At the r2SCAN+rVV10 level, a bilayer of H-MoSeTe (Se-Mo-Te from the bottom) midway between AbA BcB and AbA CaC stacking (sites lettered from the bottom, anions in capitals) (remark: not checked against measurements) shows an energy relative to AbA BcB stacking of 20.25 meV per unit cell, an interlayer spacing between the facing atomic planes of 3.517 Å and an electrostatic potential step (vacuum above minus below) of 1431.5 mV.